Simulation summary

compound; space group; system; method; result
tetragonal CaGeN; P4/nmm; -; r2SCAN+rVV10; "shear modulus 59 GPa; Young's modulus 147 GPa"
monoclinic Ge2SiSe6; C2/c; -; r2SCAN+rVV10; bulk elastic modulus 23 GPa
TmZrNi8As4; Cmmm; -; r2SCAN; atomic volume 13.4 Å3/atom
monoclinic SnCdAg2TeSe3; Cm; -; r2SCAN+rVV10; ΔHf -0.34 eV/atom
Sr8Rh16B16F; C2; no spin; r2SCAN; ΔHf -0.67 eV/atom
Bi2SeS2; Pnma; (100) surface; r2SCAN; E_surf 0.14 J m-2
monoclinic MoNb3O8; Cm; -; r2SCAN+U+rVV10; bulk elastic modulus 168 GPa
orthorhombic GaFeMn4; Immm; -; r2SCAN+rVV10; bulk elastic modulus 100 GPa